Calculated properties

Calculations on TiMn6Sn6 (space group P6/mmm) with DFT-r2SCAN yield an electrons per atom (filled shells, Ti 3d) of 3.0, a band centre from the Fermi level (filled shells, Ti 3d) of -1.15 eV, an electrons per atom (filled shells, Mn 3d) of 5.7, a band centre from the Fermi level (filled shells, Mn 3d) of -2.69 eV, an electrons per atom (filled shells, Sn 5s) of 1.5 and a band centre from the Fermi level (filled shells, Sn 5s) of -7.75 eV.

Calculations on Si3Cl8 (space group F-43c) with r2SCAN+rVV10 yield an electrons per atom (filled shells, Si 3p) of 2.2, an electrons per atom (filled shells, Cl 3p) of 5.3 and a band centre from the valence band top (filled shells, Cl 3p) of -1.91 eV.

With DFT-r2SCAN, we obtain for monoclinic PtVGe (space group P21/m, no. 11) an electrons per atom (filled shells, Ge 4p) of 2.9 and a band centre from the Fermi level (filled shells, Ge 4p) of -4.35 eV.

With DFT-r2SCAN, we obtain for tetragonal Rh4ZrCa2As3 (space group P-4m2, no. 115) an electrons per atom (filled shells, As 4p) of 3.8 and a band centre from the Fermi level (filled shells, As 4p) of -4.33 eV.

With r2SCAN+U+rVV10, we obtain for rhombohedral MnRbBr2Cl (space group R-3m, no. 166) an electrons per atom (filled shells, Rb 4p) of 6.0, a band centre from the valence band top (filled shells, Rb 4p) of -9.92 eV, an electrons per atom (filled shells, Mn 3d) of 5.2, a band centre from the valence band top (filled shells, Mn 3d) of -3.23 eV, an electrons per atom (filled shells, Br 4p) of 5.6 and a band centre from the valence band top (filled shells, Br 4p) of -1.97 eV.

With DFT-r2SCAN, we obtain for Ag6Zn3Ga2 (space group P-1) an electrons per atom (filled shells, Ga 4p) of 3.1 and a band centre from the Fermi level (filled shells, Ga 4p) of -3.44 eV.

Calculations on rhombohedral Tl2MgSe2O6 (space group R-3m, no. 166) with DFT-r2SCAN yield an electrons per atom (filled shells, Tl 6s) of 1.8, a band centre from the valence band top (filled shells, Tl 6s) of -3.41 eV, an electrons per atom (filled shells, Tl 6p) of 0.7, a band centre from the valence band top (filled shells, Tl 6p) of -3.51 eV, an electrons per atom (filled shells, Se 4p) of 2.1 and a band centre from the valence band top (filled shells, Se 4p) of -5.32 eV.

With r2SCAN+U, we obtain for orthorhombic Ni2CaO4 (space group Pnma, no. 62) an electrons per atom (filled shells, Ni 3d) of 8.1, a band centre from the Fermi level (filled shells, Ni 3d) of -3.62 eV, an electrons per atom (filled shells, O 2p) of 5.1 and a band centre from the Fermi level (filled shells, O 2p) of -3.39 eV.

With r2SCAN+rVV10, we obtain for C8H8OS2 (space group P-1) an electrons per atom (filled shells, C 2p) of 2.8, a band centre from the valence band top (filled shells, C 2p) of -5.33 eV, an electrons per atom (filled shells, H 1s) of 0.7, a band centre from the valence band top (filled shells, H 1s) of -5.71 eV, an electrons per atom (filled shells, O 2p) of 4.6 and a band centre from the valence band top (filled shells, O 2p) of -4.12 eV.

Calculations on rhombohedral Ga2Zn2Co3 (space group R-3m, no. 166) with DFT-r2SCAN yield an electrons per atom (filled shells, Co 3d) of 8.0, a band centre from the Fermi level (filled shells, Co 3d) of -1.59 eV, an electrons per atom (filled shells, Zn 3d) of 10, a band centre from the Fermi level (filled shells, Zn 3d) of -7.15 eV, an electrons per atom (filled shells, Ga 4s) of 1.3 and a band centre from the Fermi level (filled shells, Ga 4s) of -7.09 eV.

With r2SCAN+rVV10, we obtain for PbCl4 (space group C2/c) an electrons per atom (filled shells, Pb 6s) of 1.3, a band centre from the valence band top (filled shells, Pb 6s) of -7.98 eV, an electrons per atom (filled shells, Pb 6p) of 1.6, an electrons per atom (filled shells, Cl 3p) of 5.3 and a band centre from the valence band top (filled shells, Cl 3p) of -1.21 eV.

Calculations on rhombohedral Pd3Ni3Se8 (space group R-3m, no. 166) with DFT-r2SCAN yield an electrons per atom (filled shells, Ni 3d) of 8.7, a band centre from the Fermi level (filled shells, Ni 3d) of -2.18 eV, an electrons per atom (filled shells, Pd 4d) of 8.8, a band centre from the Fermi level (filled shells, Pd 4d) of -3.97 eV, an electrons per atom (filled shells, Se 4p) of 4.4 and a band centre from the Fermi level (filled shells, Se 4p) of -3.91 eV.

Calculations on La2MgNiO6 (space group R-3) with r2SCAN+U yield an electrons per atom (filled shells, O 2p) of 4.9 and a band centre from the valence band top (filled shells, O 2p) of -2.01 eV.

With DFT-r2SCAN, we obtain for monoclinic Al5Zn2Ag5 (space group C2/m, no. 12) an electrons per atom (filled shells, Ag 4d) of 9.8, a band centre from the Fermi level (filled shells, Ag 4d) of -5.78 eV, an electrons per atom (filled shells, Zn 3d) of 10, a band centre from the Fermi level (filled shells, Zn 3d) of -8.00 eV, an electrons per atom (filled shells, Al 3p) of 2.5 and a band centre from the Fermi level (filled shells, Al 3p) of -4.39 eV.

Calculations on triclinic CrP4O11 (space group P-1, no. 2) with r2SCAN+U yield an electrons per atom (filled shells, Cr 3d) of 4.3, a band centre from the valence band top (filled shells, Cr 3d) of -1.64 eV, an electrons per atom (filled shells, P 3p) of 0.8, a band centre from the valence band top (filled shells, P 3p) of -7.75 eV, an electrons per atom (filled shells, O 2p) of 4.5 and a band centre from the valence band top (filled shells, O 2p) of -6.32 eV.

Calculations on hexagonal Zn3Pd2RhZr3 (space group P-62m, no. 189) with DFT-r2SCAN yield an electrons per atom (filled shells, Zr 4d) of 3.2, a band centre from the Fermi level (filled shells, Zr 4d) of -2.28 eV, an electrons per atom (filled shells, Rh 4d) of 8.6, a band centre from the Fermi level (filled shells, Rh 4d) of -2.65 eV, an electrons per atom (filled shells, Pd 4d) of 9.2 and a band centre from the Fermi level (filled shells, Pd 4d) of -3.97 eV.